DFT results

Q: What does DFT-PBE give for an atomically thin sheet of BiSbTe3?
A: The EA is 4.28 eV.

Task: estimate the SCAN result for the (010) facet of monoclinic ordered In0.6Al0.4P0.8Sb0.2 (space group Cm) (thickness t = 8.2 Å).
Answer: EA 3.99 eV

Q: What does r²SCAN+rVV10 give for the (010) facet of monoclinic ordered In0.75Al0.25P (space group Cm) (thickness t = 10.3 Å)?
A: The EA is 4.19 eV.

Task: estimate the DFT-PBE result for the (0001) facet of β-germanium(IV) nitride (thickness t = 7.8 Å).
Answer: EA 5.22 eV

Q: What does PBE0@PBE give for the (11-20) facet of trigonal ordered In0.5Al0.5N (space group P3m1) (thickness t = 6.6 Å)?
A: The EA is 3.70 eV.

Task: estimate the LDA+SOC result for a slab cut parallel to the (110) plane of mercuric selenide (HgSe) (thickness ≈ 9 Å).
Answer: EA 4.98 eV

Task: estimate the r²SCAN+D3(BJ) result for an atomically thin sheet of rhombohedral ordered InSe0.5S0.5 (space group R3m) (1 ML) (remark: doubtful).
Answer: EA 4.38 eV

Q: What does HSE06@PBE give for the (001) surface of rock-salt PbTe (space group Fm-3m) (9.6 Å film)?
A: The EA is 3.53 eV.
Experimentally, PbTe (cubic, Fm-3m) has an electron affinity of 4.6 eV (298 K).

Task: estimate the PBE+D3 result for the (0001) facet of alpha-quartz germanium oxide (thickness t = 9.5 Å).
Answer: EA 4.55 eV

Task: estimate the DFT-r2SCAN result for an atomically thin sheet of monoclinic Hf2TiS6 (space group C2/m) (2-layer-thick film).
Answer: EA 5.66 eV

Q: What does PBE+D4 give for the (10-11) facet of trigonal BaCd2P2 (space group P-3m1) (thickness t = 10.3 Å)?
A: The EA is 2.67 eV.

Q: What does DFT-r2SCAN give for the (111) facet of elemental silicon-I (9.5-Å-thick slab passivated with hydrogen)?
A: The EA is 3.63 eV.

Q: What does r²SCAN+rVV10 give for the (001) surface of Sr2HfZrO6 (space group P21/c) (8.8 Å film)?
A: The EA is 2.01 eV.

Q: What does PBE+D3 give for the (11-20) facet of trigonal ordered Mg0.5Zn0.5O (space group P3m1) (thickness t = 8.2 Å)?
A: The EA is 3.29 eV.

Task: estimate the r²SCAN+D3(BJ) result for an atomically thin sheet of tetragonal CdTeMoO6 (space group P-42_1m) (1 ML).
Answer: EA 4.74 eV

Q: What does r²SCAN+rVV10 give for an atomically thin sheet of monoclinic iridium tribromide (IrBr3) (space group C2/m) (2-layer-thick film)?
A: The EA is 4.05 eV.

Task: estimate the DFT-PBEsol result for the (010) surface of Ga4P2AsSb (space group Cm) (4.0 Å film).
Answer: EA 3.74 eV

Q: What does r²SCAN+D3(BJ) give for an atomically thin sheet of rhombohedral antimony(III) sulfide (Sb2S3) (space group R-3m) (2-layer-thick film)?
A: The EA is 5.05 eV.

Task: estimate the HSE06@PBE result for the (11-20) facet of rhombohedral BAlNP (space group R3m) (thickness t = 7.9 Å).
Answer: EA 3.86 eV

Q: What does rev-vdW-DF2 give for the (001) facet of beta-gallia (thickness t = 16.8 Å)?
A: The EA is 5.78 eV.
Experiment gives Ga2O3 (C2/m) an electron affinity of 4 eV.

Task: estimate the DFT-PBE result for the (100) facet of tetragonal BeZn4Se5 (space group I-4m2) (thickness t = 4.0 Å).
Answer: EA 3.26 eV

Q: What does PBE+D3(BJ) give for the (0001) facet of β-trisilicon tetranitride (thickness t = 4.4 Å)?
A: The EA is 4.61 eV.
Measurements on Si3N4 (amorphous) find an electron affinity of 2.1 eV.

Q: What does revPBE give for the (100) facet of orthorhombic Zn3SSe2 (space group Cmc2_1) (thickness t = 11.7 Å)?
A: The EA is 3.22 eV.

Q: What does rev-vdW-DF2 give for an atomically thin sheet of monoclinic PbGeO2 (space group Pc) (1 ML)?
A: The EA is 2.46 eV.